Computed values

Task: estimate the r2SCAN+rVV10 result for RbCaGaTe3 (Cmcm, #63).
Answer: mean Bader basin volume (Rb) 29.7 Å³, mean Bader basin volume (Ca) 14.5 Å³, mean Bader basin volume (Ga) 17.9 Å³ and mean Bader basin volume (Te) 49.8 Å³

Q: What does DFT-r2SCAN give for CaYMn4Ge4 (P4/mmm)?
A: The states at the Fermi level per eV per atom of its element (Ca 3d) is 0.10, the states at the Fermi level per eV per atom of its element (Y 4d) is 0.31, the states at the Fermi level per eV per atom of its element (Mn 3d) is 0.38, the states at the Fermi level per eV per atom of its element (Ge 4s) is 0.013 and the states at the Fermi level per eV per atom of its element (Ge 4p) is 0.15.

Q: What does DFT-HSE06 give for LiTaOsGe (F-43m, #216)?
A: The calculated least direct gap is 2.22 eV, the calculated band gap with spin-orbit coupling is 1.13 eV and the calculated least direct gap with spin-orbit coupling is 2.14 eV.

Task: estimate the DFT-r2SCAN result for CaIrSn (P-62m, #189).
Answer: electrons per atom (filled shells, Ir 5d) 8.5, band centre from the Fermi level (filled shells, Ir 5d) -2.13 eV, electrons per atom (filled shells, Sn 5s) 1.5, band centre from the Fermi level (filled shells, Sn 5s) -7.67 eV, electrons per atom (filled shells, Sn 5p) 2.9 and band centre from the Fermi level (filled shells, Sn 5p) -3.15 eV

Task: estimate the DFT-r2SCAN result for ScHfN2 (P4/mmm, #123).
Answer: absorption of a small sphere in water (400 to 700 nm) 46 μm²/μm³ and absorption of a small sphere in water (700 to 1350 nm) 2.3 μm²/μm³

Task: estimate the r2SCAN+rVV10 result for Cs3AsO3 (P213).
Answer: distance to the next valence band 0.00 eV

Task: estimate the DFT-r2SCAN result for CaMg2Ag (Cmcm, #63).
Answer: interband ε2 (0.5 eV) 92, interband ε2 (0.75 eV) 46, interband ε2 (1 eV) 36, interband ε2 (1.25 eV) 19, interband ε2 (1.5 eV) 12 and interband ε2 (2 eV) 10

Q: What does r2SCAN shifted to the HSE06 gap give for CsBe2ScF8 (R-3)?
A: The refractive index at long wavelengths is 1.40, the electronic permittivity is 1.95, the refractive index at 589 nm is 1.40, the birefringence at long wavelengths is 0.002, the birefringence at 589 nm is 0.002 and the Abbe number is 99.